Relaxed structures from a DFT study of OOH adsorbed on Ru(0001) precovered with 11.8 O per nm²

They can include metastable forms and reference structures, such as a clean host or a free molecule. Learned potentials proposed many of the starting structures, and made any amorphous part.

A slab (HO14Ru64), relaxed in rev-vdW-DF2 with the first 32 atoms held:
79
Lattice="10.8425 0 0 -5.4212 9.3898 0 0 0 22.5" pbc="T T F"
Ru 0 1.565 6
Ru 2.711 1.565 6
Ru 5.421 1.565 6
Ru 8.132 1.565 6
Ru -1.355 3.912 6
Ru 1.355 3.912 6
Ru 4.066 3.912 6
Ru 6.777 3.912 6
Ru -2.711 6.26 6
Ru 0 6.26 6
Ru 2.711 6.26 6
Ru 5.421 6.26 6
Ru -4.066 8.607 6
Ru -1.355 8.607 6
Ru 1.355 8.607 6
Ru 4.066 8.607 6
Ru 1.355 0.783 8.138
Ru 4.066 0.783 8.138
Ru 6.777 0.783 8.138
Ru 9.487 0.783 8.138
Ru 0 3.13 8.138
Ru 2.711 3.13 8.138
Ru 5.421 3.13 8.138
Ru 8.132 3.13 8.138
Ru -1.355 5.477 8.138
Ru 1.355 5.477 8.138
Ru 4.066 5.477 8.138
Ru 6.777 5.477 8.138
Ru -2.711 7.825 8.138
Ru 0 7.825 8.138
Ru 2.711 7.825 8.138
Ru 5.421 7.825 8.138
Ru 5.411 1.576 10.238
Ru 8.135 1.572 10.243
Ru 1.338 3.917 10.249
Ru -1.365 8.61 10.239
Ru 4.064 8.613 10.247
Ru -0.011 1.578 10.275
Ru 2.711 1.563 10.294
Ru -1.359 3.915 10.264
Ru 4.066 3.917 10.256
Ru 6.773 3.915 10.275
Ru -2.719 6.262 10.273
Ru -0.001 6.256 10.251
Ru 2.705 6.257 10.254
Ru 5.417 6.267 10.274
Ru -4.07 8.604 10.258
Ru 1.345 8.612 10.304
Ru 1.406 0.819 12.407
Ru 4.062 0.79 12.389
Ru 6.771 0.75 12.412
Ru 2.702 3.085 12.414
Ru 0.034 7.846 12.409
Ru 2.671 7.843 12.413
Ru 9.434 0.765 12.469
Ru 0.016 3.128 12.467
Ru 5.387 3.11 12.471
Ru 8.135 3.118 12.493
Ru -1.355 5.491 12.491
Ru 1.354 5.51 12.471
Ru 4.063 5.477 12.5
Ru 6.767 5.485 12.492
Ru 5.413 7.837 12.491
Ru -2.702 7.853 12.461
O 5.396 1.496 13.653
O 8.077 1.506 13.7
O 4.008 3.841 13.689
O -1.33 3.908 13.694
O 1.389 3.886 13.666
O 6.755 3.897 13.677
O -2.707 6.293 13.679
O 0.022 6.332 13.689
O 2.676 6.324 13.676
O 5.42 6.27 13.709
O 3.989 8.601 13.678
O -4.025 8.702 13.659
O -1.311 8.658 13.65
O 0.045 1.563 13.829
H -0.019 1.709 14.796

A slab (HO14Ru64), relaxed in rev-vdW-DF2 with the first 32 atoms held:
79
Lattice="10.8425 0 0 -5.4212 9.3898 0 0 0 22.5" pbc="T T F"
Ru 0 1.565 6
Ru 2.711 1.565 6
Ru 5.421 1.565 6
Ru 8.132 1.565 6
Ru -1.355 3.912 6
Ru 1.355 3.912 6
Ru 4.066 3.912 6
Ru 6.777 3.912 6
Ru -2.711 6.26 6
Ru 0 6.26 6
Ru 2.711 6.26 6
Ru 5.421 6.26 6
Ru -4.066 8.607 6
Ru -1.355 8.607 6
Ru 1.355 8.607 6
Ru 4.066 8.607 6
Ru 1.355 0.783 8.138
Ru 4.066 0.783 8.138
Ru 6.777 0.783 8.138
Ru 9.487 0.783 8.138
Ru 0 3.13 8.138
Ru 2.711 3.13 8.138
Ru 5.421 3.13 8.138
Ru 8.132 3.13 8.138
Ru -1.355 5.477 8.138
Ru 1.355 5.477 8.138
Ru 4.066 5.477 8.138
Ru 6.777 5.477 8.138
Ru -2.711 7.825 8.138
Ru 0 7.825 8.138
Ru 2.711 7.825 8.138
Ru 5.421 7.825 8.138
Ru 6.771 3.915 10.248
Ru -1.36 8.611 10.248
Ru 4.06 8.611 10.246
Ru -0.008 1.576 10.255
Ru 2.709 1.575 10.26
Ru 5.414 1.569 10.272
Ru 8.125 1.569 10.271
Ru -1.354 3.911 10.259
Ru 1.348 3.917 10.278
Ru 4.057 3.909 10.259
Ru -2.716 6.263 10.284
Ru 0.002 6.26 10.259
Ru 2.697 6.261 10.255
Ru 5.418 6.264 10.285
Ru -4.071 8.608 10.285
Ru 1.348 8.611 10.271
Ru 4.113 0.801 12.401
Ru 6.783 0.779 12.381
Ru 9.435 0.797 12.394
Ru 5.429 3.08 12.401
Ru 8.118 3.081 12.4
Ru 0.036 7.861 12.4
Ru 2.671 7.863 12.394
Ru 1.352 0.783 12.488
Ru -0.033 3.116 12.471
Ru 2.731 3.118 12.47
Ru -1.356 5.478 12.491
Ru 1.351 5.513 12.471
Ru 4.064 5.48 12.487
Ru 6.774 5.469 12.498
Ru -2.704 7.831 12.498
Ru 5.407 7.833 12.503
O -0.084 1.55 13.672
O 2.787 1.554 13.671
O 6.774 3.778 13.654
O -1.409 3.852 13.677
O 1.35 3.916 13.663
O 4.113 3.852 13.671
O -2.701 6.255 13.704
O 0.026 6.337 13.677
O 2.681 6.34 13.672
O 5.408 6.253 13.704
O -4.067 8.623 13.704
O -1.24 8.677 13.654
O 3.932 8.685 13.671
O 6.706 0.826 14.322
H 7.462 0.386 14.762

A slab (HO14Ru64), relaxed in rev-vdW-DF2 with the first 32 atoms held:
79
Lattice="10.8425 0 0 -5.4212 9.3898 0 0 0 22.5" pbc="T T F"
Ru 0 1.565 6
Ru 2.711 1.565 6
Ru 5.421 1.565 6
Ru 8.132 1.565 6
Ru -1.355 3.912 6
Ru 1.355 3.912 6
Ru 4.066 3.912 6
Ru 6.777 3.912 6
Ru -2.711 6.26 6
Ru 0 6.26 6
Ru 2.711 6.26 6
Ru 5.421 6.26 6
Ru -4.066 8.607 6
Ru -1.355 8.607 6
Ru 1.355 8.607 6
Ru 4.066 8.607 6
Ru 1.355 0.783 8.138
Ru 4.066 0.783 8.138
Ru 6.777 0.783 8.138
Ru 9.487 0.783 8.138
Ru 0 3.13 8.138
Ru 2.711 3.13 8.138
Ru 5.421 3.13 8.138
Ru 8.132 3.13 8.138
Ru -1.355 5.477 8.138
Ru 1.355 5.477 8.138
Ru 4.066 5.477 8.138
Ru 6.777 5.477 8.138
Ru -2.711 7.825 8.138
Ru 0 7.825 8.138
Ru 2.711 7.825 8.138
Ru 5.421 7.825 8.138
Ru -2.705 6.267 10.247
Ru -1.359 8.599 10.247
Ru 0.002 1.583 10.265
Ru 2.699 1.581 10.261
Ru 5.417 1.562 10.265
Ru 8.128 1.568 10.266
Ru -1.348 3.915 10.257
Ru 1.349 3.902 10.264
Ru 4.041 3.927 10.282
Ru 6.778 3.918 10.266
Ru -0.008 6.265 10.31
Ru 2.716 6.271 10.263
Ru 5.402 6.262 10.261
Ru -4.066 8.608 10.292
Ru 1.357 8.601 10.258
Ru 4.052 8.597 10.265
Ru 4.064 0.788 12.403
Ru 9.479 0.787 12.396
Ru 6.765 0.863 12.402
Ru 5.506 3.08 12.381
Ru 8.054 3.098 12.405
Ru -1.354 5.487 12.408
Ru 1.328 5.493 12.424
Ru 6.77 5.476 12.403
Ru -0.008 7.819 12.409
Ru 1.355 0.794 12.491
Ru -0.021 3.145 12.466
Ru 2.718 3.113 12.482
Ru 4.084 5.479 12.482
Ru -2.678 7.806 12.466
Ru 2.687 7.835 12.466
Ru 5.411 7.819 12.491
O 4.186 3.843 13.636
O -1.444 3.91 13.622
O 1.312 8.685 13.622
O -0.078 1.58 13.675
O 2.776 1.56 13.699
O 1.321 3.966 13.679
O -2.687 6.201 13.668
O 5.458 6.206 13.699
O 2.647 6.262 13.68
O -4.05 8.598 13.668
O -1.293 8.616 13.668
O 4.014 8.667 13.675
O 6.718 2.389 13.933
O 6.468 2.569 15.393
H 5.609 3.055 15.364

A slab (HO14Ru64), relaxed in rev-vdW-DF2 with the first 32 atoms held:
79
Lattice="10.8425 0 0 -5.4212 9.3898 0 0 0 22.5" pbc="T T F"
Ru 0 1.565 6
Ru 2.711 1.565 6
Ru 5.421 1.565 6
Ru 8.132 1.565 6
Ru -1.355 3.912 6
Ru 1.355 3.912 6
Ru 4.066 3.912 6
Ru 6.777 3.912 6
Ru -2.711 6.26 6
Ru 0 6.26 6
Ru 2.711 6.26 6
Ru 5.421 6.26 6
Ru -4.066 8.607 6
Ru -1.355 8.607 6
Ru 1.355 8.607 6
Ru 4.066 8.607 6
Ru 1.355 0.783 8.138
Ru 4.066 0.783 8.138
Ru 6.777 0.783 8.138
Ru 9.487 0.783 8.138
Ru 0 3.13 8.138
Ru 2.711 3.13 8.138
Ru 5.421 3.13 8.138
Ru 8.132 3.13 8.138
Ru -1.355 5.477 8.138
Ru 1.355 5.477 8.138
Ru 4.066 5.477 8.138
Ru 6.777 5.477 8.138
Ru -2.711 7.825 8.138
Ru 0 7.825 8.138
Ru 2.711 7.825 8.138
Ru 5.421 7.825 8.138
Ru 4.07 3.922 10.24
Ru 4.086 8.593 10.241
Ru 0.001 1.568 10.271
Ru 2.705 1.57 10.27
Ru 5.425 1.582 10.257
Ru 8.125 1.587 10.266
Ru -1.379 3.928 10.259
Ru 1.346 3.927 10.272
Ru 6.782 3.898 10.284
Ru 2.684 6.247 10.314
Ru -2.712 6.268 10.271
Ru -0.023 6.259 10.257
Ru 5.405 6.276 10.264
Ru -4.081 8.586 10.257
Ru -1.368 8.596 10.257
Ru 1.341 8.607 10.269
Ru 4.07 0.796 12.392
Ru 9.491 0.782 12.407
Ru 1.365 0.901 12.417
Ru 0.097 3.075 12.424
Ru 2.621 3.086 12.397
Ru 4.042 5.496 12.39
Ru 0.007 7.832 12.45
Ru 2.735 7.802 12.407
Ru 6.783 0.79 12.492
Ru 5.417 3.107 12.458
Ru 8.176 3.112 12.477
Ru -1.362 5.461 12.464
Ru 6.766 5.482 12.481
Ru 5.397 7.838 12.473
Ru -2.719 7.864 12.473
Ru 1.443 5.48 12.556
O 3.984 3.89 13.588
O -0.016 6.258 13.637
O -4.084 8.732 13.643
O 5.348 1.561 13.687
O 8.207 1.559 13.689
O -1.238 3.863 13.654
O 6.783 3.901 13.67
O -2.714 6.278 13.682
O 5.359 6.261 13.685
O 1.396 8.547 13.656
O 4.054 8.623 13.667
O -1.369 8.67 13.658
O 1.366 2.351 13.818
O 2.104 5.323 14.405
H 1.417 5.706 14.99

A slab (HO14Ru64), relaxed in rev-vdW-DF2 with the first 32 atoms held:
79
Lattice="10.8425 0 0 -5.4212 9.3898 0 0 0 22.5" pbc="T T F"
Ru 0 1.565 6
Ru 2.711 1.565 6
Ru 5.421 1.565 6
Ru 8.132 1.565 6
Ru -1.355 3.912 6
Ru 1.355 3.912 6
Ru 4.066 3.912 6
Ru 6.777 3.912 6
Ru -2.711 6.26 6
Ru 0 6.26 6
Ru 2.711 6.26 6
Ru 5.421 6.26 6
Ru -4.066 8.607 6
Ru -1.355 8.607 6
Ru 1.355 8.607 6
Ru 4.066 8.607 6
Ru 1.355 0.783 8.138
Ru 4.066 0.783 8.138
Ru 6.777 0.783 8.138
Ru 9.487 0.783 8.138
Ru 0 3.13 8.138
Ru 2.711 3.13 8.138
Ru 5.421 3.13 8.138
Ru 8.132 3.13 8.138
Ru -1.355 5.477 8.138
Ru 1.355 5.477 8.138
Ru 4.066 5.477 8.138
Ru 6.777 5.477 8.138
Ru -2.711 7.825 8.138
Ru 0 7.825 8.138
Ru 2.711 7.825 8.138
Ru 5.421 7.825 8.138
Ru 8.146 1.566 10.245
Ru 6.78 3.913 10.249
Ru -2.716 6.252 10.247
Ru 0.002 6.257 10.245
Ru -0.008 1.553 10.266
Ru 2.694 1.573 10.279
Ru 5.417 1.559 10.286
Ru -1.364 3.917 10.312
Ru 1.352 3.923 10.264
Ru 4.047 3.91 10.261
Ru 2.699 6.248 10.26
Ru 5.422 6.258 10.295
Ru -4.078 8.619 10.261
Ru -1.373 8.62 10.269
Ru 1.359 8.621 10.259
Ru 4.067 8.623 10.261
Ru -0.006 7.845 12.327
Ru 4.17 0.712 12.449
Ru 6.678 0.719 12.435
Ru -0.032 3.147 12.424
Ru 5.41 3.127 12.399
Ru 8.128 3.125 12.405
Ru -1.357 5.471 12.418
Ru -2.706 7.831 12.409
Ru 2.698 7.831 12.396
Ru 1.368 0.764 12.476
Ru 9.454 0.791 12.464
Ru 2.722 3.13 12.479
Ru 1.324 5.484 12.471
Ru 4.054 5.468 12.485
Ru 6.81 5.452 12.466
Ru 5.42 7.832 12.492
O 2.806 1.502 13.628
O 8.041 1.551 13.634
O -0.041 6.359 13.644
O -0.038 1.611 13.668
O 1.286 3.909 13.684
O 4.095 3.864 13.691
O 6.804 3.85 13.664
O 5.437 6.244 13.666
O -2.651 6.266 13.667
O 2.659 6.318 13.669
O -4.003 8.6 13.696
O 3.989 8.619 13.677
O 5.447 0.373 14.077
O 5.393 1.464 15.097
H 6.241 1.291 15.564

A slab (HO14Ru64), relaxed in rev-vdW-DF2 with the first 32 atoms held:
79
Lattice="10.8425 0 0 -5.4212 9.3898 0 0 0 22.5" pbc="T T F"
Ru 0 1.565 6
Ru 2.711 1.565 6
Ru 5.421 1.565 6
Ru 8.132 1.565 6
Ru -1.355 3.912 6
Ru 1.355 3.912 6
Ru 4.066 3.912 6
Ru 6.777 3.912 6
Ru -2.711 6.26 6
Ru 0 6.26 6
Ru 2.711 6.26 6
Ru 5.421 6.26 6
Ru -4.066 8.607 6
Ru -1.355 8.607 6
Ru 1.355 8.607 6
Ru 4.066 8.607 6
Ru 1.355 0.783 8.138
Ru 4.066 0.783 8.138
Ru 6.777 0.783 8.138
Ru 9.487 0.783 8.138
Ru 0 3.13 8.138
Ru 2.711 3.13 8.138
Ru 5.421 3.13 8.138
Ru 8.132 3.13 8.138
Ru -1.355 5.477 8.138
Ru 1.355 5.477 8.138
Ru 4.066 5.477 8.138
Ru 6.777 5.477 8.138
Ru -2.711 7.825 8.138
Ru 0 7.825 8.138
Ru 2.711 7.825 8.138
Ru 5.421 7.825 8.138
Ru -0.012 1.585 10.245
Ru 2.707 1.581 10.243
Ru -2.703 6.255 10.243
Ru 5.406 6.255 10.243
Ru -1.347 8.603 10.243
Ru 4.043 8.607 10.245
Ru 5.418 1.547 10.266
Ru 8.122 1.571 10.29
Ru -1.348 3.925 10.273
Ru 1.355 3.908 10.287
Ru 4.052 3.921 10.269
Ru 6.79 3.925 10.266
Ru -0.013 6.268 10.287
Ru 2.714 6.262 10.287
Ru -4.074 8.612 10.315
Ru 1.348 8.595 10.273
Ru 5.434 3.122 12.327
Ru 1.348 0.752 12.403
Ru 4.042 0.774 12.389
Ru 9.508 0.77 12.376
Ru 6.772 5.502 12.389
Ru -2.746 7.845 12.405
Ru 5.444 7.846 12.403
Ru 6.758 0.909 12.453
Ru -0.02 3.115 12.485
Ru 2.722 3.12 12.493
Ru 8.012 3.083 12.453
Ru -1.391 5.472 12.476
Ru 1.351 5.479 12.498
Ru 4.08 5.472 12.493
Ru 2.714 7.849 12.484
Ru -0.013 7.858 12.476
O -1.48 3.856 13.647
O 1.342 8.743 13.647
O -0.02 1.508 13.658
O 2.721 1.506 13.661
O 4.203 3.833 13.679
O 1.345 3.904 13.702
O -2.774 6.277 13.665
O -0.027 6.275 13.682
O 2.713 6.273 13.702
O 5.477 6.28 13.661
O -1.402 8.653 13.665
O 4.105 8.653 13.658
O 7.097 2.163 14.083
O 8.051 1.612 15.094
H 7.582 1.894 15.908
